DFT results

At the r²SCAN+D3(BJ) level, neutral Cu at an interstitial site in triclinic HfSnPt2S8 (P1, no. 1) (cell size N_atoms = 24) shows a max. displacement of host atoms of 0.168 angstrom.
According to r2SCAN meta-GGA, a neutral B interstitial in Sc2Pd2Ag (P4/mbm) (30-atom cell) has a max. displacement of host atoms of 2.190 angstrom.
At the r2SCAN meta-GGA level, a neutral Ge interstitial in SnGe (R3m) (32-atom cell) shows a max. displacement of host atoms of 2.042 angstrom.
According to r2SCAN meta-GGA, neutral interstitial Y in tetragonal MgY2Cu2 (P4/mbm, no. 127) (cell size N_atoms = 30) has a max. displacement of host atoms of 0.936 angstrom.